DFT results

Cu3Hf2Ta2O12 [Pn-3], (201) surface; r2SCAN+U (remark: may be polar); surface energy 1.61 J/m2
Ba2SrMgSi2O8 [P-3m1], (10-10) surface; r²SCAN (remark: perhaps lowered by a distortion); surface energy 0.95 J/m2
CsAg7Bi8F32 [I4/mmm], (101) surface; GGA-PBEsol; surface energy 0.29 J/m2
Al₂TiSi [No. 51], (0 0 1) face; r²SCAN; surface energy 0.95 J/m2
MgSi₂O₅ [No. 60], (1 1 0) face; r²SCAN; surface energy 1.19 J/m2
PtSrGe₂Si₂O₁₀ [No. 114], (1 0 1) face; r²SCAN (remark: perhaps lowered by a distortion); surface energy 1.50 J/m2
AlBeZnPN₄ [No. 33], (1 0 0) face; r²SCAN; surface energy 1.81 J/m2
RhNi₆Zr₂ [No. 12], (1 0 0) face; r²SCAN; surface energy 2.24 J/m2
Cs3C14 [P-3m1], (0001) surface, another cut; r2SCAN+rVV10; surface energy 0.38 J/m2
Al₅In₃Mg₄S₁₆ [No. 2], (1 2 1) face; r2SCAN+rVV10; surface energy 0.70 J/m2
Ti₂ScN₃ [No. 139], (0 0 1) face; r²SCAN; surface energy 1.40 J/m2
paracostibite (CoSbS), (0 1 0) face, spin-unpolarized; r²SCAN; surface energy 0.89 J/m2
GeSi₄C₅ [No. 4], (1 0 0) face; r²SCAN; surface energy 2.68 J/m2
HgAgHf₄ [No. 123], (1 0 3) face; r2SCAN+rVV10; surface energy 1.97 J/m2
Ag₂Pd₂Hf [No. 63], (0 1 0) face; GGA-PBEsol; surface energy 1.24 J/m2
IrSr₄O₆ [No. 167], (101̄0) face; r²SCAN; surface energy 1.11 J/m2
Ga₁₅MnAs₁₅Se [No. 160], (101̄0) face; r²SCAN; surface energy 0.92 J/m2
TlF₃·H₂O [No. 8], (0 0 1) face; r2SCAN+rVV10; surface energy 0.52 J/m2
Au₂₁Ag₁₂Pt₂Pd [No. 47], (0 0 1) face; RPBE; surface energy 0.63 J/m2
spinel Sc₂ZnSe₄, (3 1 1) face; r2SCAN+rVV10; surface energy 0.77 J/m2
Ta₃Ru₄O₁₄ [No. 136], (1 0 2) face; r²SCAN; surface energy 1.72 J/m2
BiNi₁₁Zr₃₆N₁₂ [No. 6], (1 0 1) face, spin-unpolarized; r²SCAN; surface energy 1.71 J/m2
Cu₂₇Se₁₆ [No. 6], (1 0 1) face; r²SCAN; surface energy 0.26 J/m2
delta-Pd2Al3 [P-3m1], (01-11) surface; r²SCAN; surface energy 1.37 J/m2
K2ZnSe2 [Ibam], (100) surface; r2SCAN+rVV10; surface energy 0.39 J/m2
In₃RhTe [No. 62], (1 0 0) face; GGA-PBEsol (remark: perhaps lowered by a distortion); surface energy 0.51 J/m2
Y3Ir4Pb2 [I4/mmm], (001) surface; r²SCAN; surface energy 0.17 J/m2
C₃F₄ [No. 60], (0 0 1) face; r2SCAN+rVV10; surface energy 0.12 J/m2
Sn₁₁CdSr₄O₁₆ [No. 1], (0 1 0) face; r²SCAN; surface energy 0.45 J/m2
W₂BiS₄Cl₃ [No. 149], (0001) face; r²SCAN; surface energy 0.02 J/m2
BeBaGeO₄ [No. 14], (0 1 1) face; r²SCAN; surface energy 0.82 J/m2
L12 Al₃Gd, (2 1 0) face; r²SCAN; surface energy 1.17 J/m2